Simulation summary

polar orthorhombic (Pca21) Hf₀.₅Zr₀.₅O₂ with Ba on 3.12% of the cation sites and compensating vacancies on 1.56% of the O sites, cell and ions relaxed to zero stress, single Zr₁₆Hf₁₅BaO₆₃ SQS cell, single-domain state, 1 along the long axis, 3 along P measured from the fluorite phase by r2SCAN+rVV10 (remark: not checked against measurements) → piezoelectric constant e33 -1.51 C/m², piezoelectric constant e31 -1.59 C/m², piezoelectric constant e32 -1.80 C/m², piezoelectric constant e15 -0.25 C/m², piezoelectric constant e24 0.60 C/m²
low quartz (SiO₂), As-for-Si substitution paired with a Ge-for-Si substitution, charge 0, spin 1/2, about C1 symmetry, nucleus: O with 1 Ge at 1.75 Å and 1 As at 1.86 Å, 1.86 Å from the atom with the most spin by r2SCAN on HSE06 geometries (remark: this charge is never the stable one; in a test radical the isotropic part was over 25% off the all-electron value) → isotropic ¹⁷O hyperfine coupling a -103 MHz, axial ¹⁷O hyperfine coupling b (A∥ = a + 2b) -50.5 MHz
bare NiSi(010), in the setting Pnma, whose b is the shortest axis, Cl atom (bonded to Si, and to Ni of the surface; one of 2 alike) of intact adsorbed SiMeCl3, coverage 0.89 per nm² by RPBE ΔSCF on r2SCAN+rVV10 geometries (remark: not checked against measurements; the thin slab distorts; the surface is metastable, as it has a lower form; at best metastable, as a reacted form is lower) → core-level Cl 2p3/2 binding-energy shift (relative to Cl bonded to Si in gaseous SiMeCl3, after adding the adsorbate-free surface's work function) -3.19 eV
ZnInGaO₄ (R3m), Ag-for-Zn substitution, at the chemical-potential limit giving the lowest formation energy, Δμ(Ag) = 0 eV, Δμ(Zn) = -2.18 eV (elemental references) by r2SCAN with HSE06 band edges (remark: not checked against measurements) → formation energy with Fermi level at valence band top (charge +1) 0.52 eV, formation energy with Fermi level at valence band top (charge 0) 1.84 eV, formation energy with Fermi level at valence band top (charge -1) 4.22 eV, formation energy with Fermi level in mid gap 1.84 eV
Ga/Ta co-substituted ZrO₂ (monoclinic, P21/c) with cation fractions of 6.25% and 6.25%, respectively, zero external stress, random alloy modelled by one Zr₂₈Ga₂Ta₂O₆₄ SQS by r2SCAN (remark: not checked against measurements) → mean optical permittivity 4.86
N vacancy in a stack of monoclinic HfO2(010) between TiN(001) electrodes with 3.7 more O per nm², at interface 1 in the electrode's terminating plane, bound to 5 Ti, defect density 9.4×10¹³ per cm² by PBEsol (remark: one site in one model; only its sign was checked against measurements) → shift of the electron barrier (positive if the effective work function rises) 0.06 eV
substitutional B at the Si site 2.6 Å below the Si/Ti-terminated Ti₅Si₃(0001) surface by r2SCAN+rVV10 on rescaled rev-vdW-DF2 geometries (remark: the same calculation in rev-vdW-DF2 missed its lab check on pure metals; the slab may have a lower magnetic state) → substitution energy (B taken from gaseous BH3 minus 3/2 H2, Si returned to solid Si) 0.20 eV, segregation energy (from the like site 5.1 Å deep, negative if this site is favored) -0.03 eV
dissociative electron ionisation of an isolated Ir(C₂H₄)₂ molecule into Ir(C₂H₄)⁺, neutral C₂H₄ and 2 outgoing electrons by PBE0-D3(BJ)//ωB97X-D3(BJ) (remark: not checked against measurements) → thermochemical threshold energy at 0 K 9.84 eV
bare Cu(111) surface, butylamine adsorbed, supercell area of 0.88 nm² by r2SCAN+rVV10 → shortest distance from the molecule's N to the surface's Cu 2.10 Å, net Bader charge of the adsorbed molecule 0.06 e
dimerized Si(100) (2×1) with a single Br chemisorbed on every dimer atom, one impact of a neutral 50 eV Ar atom, incident along the normal, on a line that passes 0.53 Å from Si 2.5 Å below the top and 1.39 Å from Si 3.8 Å below the top, slab at 0 K, at the moment of the greatest force on the projectile by r2SCAN molecular dynamics (remark: one trajectory, not a mean) → force on the projectile 70.4 eV/Å, distance from the projectile to the nearest Si atom 1.38 Å, kinetic energy of the projectile 16.21 eV
dissociative electron ionisation of an isolated Al(CF₃)₂ molecule into Al(CF₃)⁺, neutral CF₃ and 2 outgoing electrons by CCSD(T)//ωB97X-D3(BJ) (remark: not checked against measurements) → thermochemical threshold energy at 0 K 10.37 eV
OH-terminated β-Ga₂O₃(010) with 5.8 terminal and 5.8 bridging hydroxyls per nm², surface O atom (bonded to 2 Ga, and to Hf of the adsorbate; 1.8 Å below the adsorbate-free surface's top heavy atom) beside the adsorbed product of the step O-H* + HfCl4 → O-HfCl3* + HCl, at a coverage of 0.73/nm² by r2SCAN on r2SCAN+rVV10 geometries (remark: the product may have lower forms) → Bader charge of O (ground state) -1.28 e, Bader charge of O (with the core hole, counting its charge) -0.78 e
gas-phase dissociative electron attachment e⁻ + Hacnac → CH3NHC(CH2)CHC(O)CH3 + H⁻, parent molecule: 4-methylamino-3-penten-2-one by PBE0-D3(BJ)//ωB97X-D3(BJ) (remark: not checked against measurements) → thermochemical threshold energy at 0 K 3.15 eV
pair of Mg and Hf atoms, each substituting for Ga, at the 180° domain wall on the (10-10) plane of wurtzite GaN, zigzag inversion domain boundary (IDB*), charge state q = 0, defect at fractional coordinates (0.333, 0.667, 0) and (-0.667, -0.333, 0) of the non-polar parent cell, one defect per 99 Å² of wall, planar wall motion by PBEsol on r2SCAN+rVV10 geometries (remark: not checked against measurements) → highest overall climb for the wall to pass the defect (easier direction) 3.456 eV, highest overall climb for the wall to pass the defect (harder direction) 3.542 eV, barrier for the same area of wall without the defect 3.305 eV
Cd-doped tetragonal (P42/nmc) ZrO₂ with Cd on 9.38% of cation sites and compensating vacancies on 4.69% of O sites, zero external stress, random alloy modelled by one Zr₂₉Cd₃O₆₁ SQS by HSE06 on r2SCAN+rVV10 geometries (remark: not checked against measurements; the polar phase is strongly distorted; the tetragonal cell is distorted, and is tetragonal only on average) → highest filled level relative to the polar Pca21 phase's (aligned at the anions) -0.17 eV, lowest empty level relative to the polar Pca21 phase's (aligned at the anions) -0.11 eV
LuAgSn (P6₃mc), r2SCAN-relaxed structure by PBEsol → mean Fermi velocity 6.08 ×10⁵ m/s
gaseous Mo(NH2NH)Cl3 by r2SCAN-D4//ωB97X-D3(BJ) (remark: the singlet is spin-contaminated, so the true gap may be twice this) → energy of the singlet relative to the triplet 39.4 kJ/mol
gas-phase reaction SiCl3(NiPr2) → SiCl3(NHiPr) + propene by CCSD(T)//PBE0-D3(BJ) (remark: not checked against measurements) → activation enthalpy at 298 K (one step) 286.1 kJ/mol
clean TiN(100), (benzene)(1,3-cyclohexadiene)ruthenium adsorbed on a full inhibitor layer of bis(dimethylamino)dimethylsilane (bound by SiMe2(NMe2)2 → SiC4H12N* + C2H6N*; 1.1 per nm²), 1.78 nm² surface unit cell, gas-phase pressure of 10 Pa by transition-state theory on optB88-vdW//r2SCAN+rVV10 (remark: not checked against measurements; its electronic state is in doubt; with estimated vibrations) → log10 of the equilibrium fractional coverage by the intact molecule, ignoring reactions (250 °C) -6.3
gaseous AlF2⁺, singlet, cation of: aluminium difluoride by ωB97X-D3(BJ) → Al-F distance (center to ligand) 1.592 Å, F-Al-F angle 180 degrees
CoSi₂(111) without adsorbates, its outer trilayer consisting of one Co plane between two Si planes, surface Co atom (bonded to 2 H and 7 Si; 0.3 Å below the adsorbate-free surface's top heavy atom) beside reacted H2 (split into 2 × H (on Co and Si)), at a coverage of 0.91/nm² by r2SCAN ΔSCF on r2SCAN+rVV10 geometries (remark: its lab check passed, but had no case like this; other products may be lower) → core-level Co 2p3/2 binding-energy shift (relative to the substrate's own line) 0.10 eV, initial-state part of the Co 2p3/2 shift (relative to the substrate's own line) 0.29 eV, final-state (screening) part of the Co 2p3/2 shift (relative to the substrate's own line) -0.19 eV
bare Ru(0001) surface, reaction Hf(OiPr)4 → C12H27HfO4* + H* (by C-H scission; Hf(OiPr)4 = tetraisopropoxohafnium) at a full inhibitor layer of aniline (bound by aniline → C6H6N* + ½ H2; 1.9 per nm²), less one molecule per cell,, 1.57 nm² surface unit cell, gas-phase pressure of 10 Pa by transition-state theory on optB88-vdW//r2SCAN+rVV10 (remark: not checked against measurements; with estimated vibrations) → Arrhenius activation energy of the reaction from the adsorbed state (250 °C) 0.92 eV, log10 of the rate constant of the reaction from the adsorbed state in s⁻¹ (250 °C) 4.3, log10 of the reverse rate constant in s⁻¹ (250 °C) 6.8, log10 of the reaction probability per collision (250 °C) 0.0
isolated neutral I–Hg atom pair, lowest-lying state found, measured from the free-atom dissociation limit by scalar-relativistic Hartree-Fock (remark: not checked against measurements) → interaction energy (2.6 Å apart) -0.225 eV
diamond-cubic Ge (Fd-3m), Te migration by the vacancy mechanism, path: the lowest for long-range travel, on Ge's site, paired with a vacancy of Ge, charge -2 by r2SCAN (remark: this method missed its lab check) → lowest principal value of the saddle's elastic dipole less the ground state's orientation average (positive if it expands the crystal) -4.2 eV, middle principal value of the saddle's elastic dipole less the ground state's orientation average (positive if it expands the crystal) 1.0 eV, highest principal value of the saddle's elastic dipole less the ground state's orientation average (positive if it expands the crystal) 2.8 eV
argutite (GeO₂), N-for-O substitution paired with a N-for-O substitution, charge +2, atom: N with 1 N at 1.24 Å and 2 Ge at 1.87 to 2.12 Å, part of the defect by HSE06 ΔSCF on r2SCAN geometries (remark: such values missed their lab check) → core-level N 1s binding-energy shift (relative to N on O's site at charge -1) 4.77 eV
the gas-phase reaction MgCp(OEt) → MgCp + OEt by ωB97M-V//PBE0-D3(BJ) (remark: not checked against measurements) → bond dissociation enthalpy at 298 K 396.5 kJ/mol, Gibbs energy of reaction at 298 K and 1 bar 351 kJ/mol, Gibbs energy of reaction at 500 K and 1 bar 316 kJ/mol, Gibbs energy of reaction at 700 K and 1 bar 282 kJ/mol
homogeneous gas reaction SiCl₄ + SiH₂ → SiH₂ClSiCl₃ (bond insertion) by ωB97X-D3(BJ) → Si-Cl distance (reacting bond in the first reactant) 2.02 Å, Si-Cl Mayer bond order (reacting bond in the first reactant) 1.25, Hirshfeld charge on the Si in the first reactant 0.34 e
the gas-phase reaction Zr(NH2)4 → Zr(NH2)3 + NH2 by a collision-limit estimate on PBE0-D3(BJ) (remark: not checked against measurements) → log10 of an upper bound on the high-pressure rate constant in s⁻¹ (200 °C) -26.3, log10 of an upper bound on the high-pressure rate constant in s⁻¹ (300 °C) -18.6, log10 of an upper bound on the high-pressure rate constant in s⁻¹ (400 °C) -13.3
the gas-phase dissociation InMe2(hfac) → InMe(hfac) + CH3, hfac: hexafluoroacetylacetonato by B2GP-PLYP-D3(BJ)//ωB97X-D3(BJ) (remark: not checked against measurements) → bond dissociation energy at 0 K 2.76 eV
intermediate species in the vapor-phase ligand exchange of MoOF₄ with AlCl₃ producing MoOClF₃ and AlCl₂F, singlet state, old and new bonds both present by ωB97X-D3(BJ) → Mo-F distance (bond that the reaction breaks) 2.23 Å, Mo-F Mayer bond order (bond that the reaction breaks) 0.27, Al-Cl distance (bond that the reaction breaks) 2.29 Å, Al-Cl Mayer bond order (bond that the reaction breaks) 0.60, Mo-Cl distance (bond that the reaction forms) 2.47 Å, Mo-Cl Mayer bond order (bond that the reaction forms) 0.71
alpha-Al₂O₃ (R-3c), Rh-for-Al substitution, net magnetization 2 μB (q = +2), 1 μB (q = +1) by DD-r2SCAN (remark: such barriers missed their lab check, and real ones can be far lower) → Marcus capture barrier (hole capture at charge +1) 0.00 eV
4H-SiC (P63mc), Mg on C's site, 4H polytype, quasi-cubic (k) C site, charge +4, Mg relaxed off the site, like an interstitial beside a vacancy, no free-carrier scattering, averaged over directions by HSE06 (partly with r2SCAN force constants) + T-matrix and Boltzmann transport (remark: the same calculation in r2SCAN missed its lab check on dopants that give free carriers; the defect's scattering is probably a little low; from a small supercell, whose images affect the defect strongly; rough, as an atom is too loosely held to be harmonic) → lattice thermal conductivity at 300 K (1e17 defects/cm³) 466 W/(m K), lattice thermal conductivity at 300 K (1e18 defects/cm³) 440 W/(m K), lattice thermal conductivity at 300 K (1e19 defects/cm³) 333 W/(m K), lattice thermal conductivity at 300 K (1e20 defects/cm³) 136 W/(m K)